First-principles data

r2SCAN gives Ti2C (P-3m1) a D$_{calc}$ of 4.481 g/cc, a mean nearest-neighbor separation of 2.117 angstrom, a length of lattice vector a of 3.063 angstrom, a c lattice constant of 4.915 angstrom and a mean bond length between the Ti site and its 3 nearest neighbours of 2.117 angstrom.
PET-OMat-S (machine-learned potential) gives a 2D sheet of Pb$_2$SSe a formation energy of -0.49 eV/atom.
MACE-MPA-0 (machine-learned potential) predicts that C$_8$H$_8$BrNTe$_2$ (P2$_1$, #4) (remark: doubtful: it includes the strain energy of another functional's geometry) has a formation energy of 0.01 eV/atom.
PET-OMat-S (machine-learned potential) predicts that the Pd-Fe-Pt compound Pd$_3$FePt$_4$ (P4/mmm, #123) has a V/N of 15.1 Å3/atom.
optB86b-vdW predicts that the uranium rhenium boride UReB$_3$ (P6$_3$/mmc, #194) (+2.4% uniaxial deformation along [11$\bar{2}$0], cell otherwise fixed) has a mean density of states in a window of roughly ±0.2 eV centred on E$_F$ of 0.781 states/eV per atom, an energy difference ΔE with respect to the unstrained lattice of 10.90 meV/atom and a uniaxial tensile stress (negative in compression) of 12.56 GPa.
WC gives In$_3$GaAs$_3$Sb (P4/mmm, #123) (remark: doubtful: it includes the strain energy of another functional's geometry) a formation energy of 0.00 eV/atom.
MACE-MPA-0 (machine-learned potential) gives the Cr-Ir compound Cr$_3$Ir$_7$ (C2/m, #12) a bulk modulus B of 312 GPa.
evGW@r2SCAN gives XeF4 (I4/m) (at 8 GPa) a computed electronic band gap of 7.56 eV.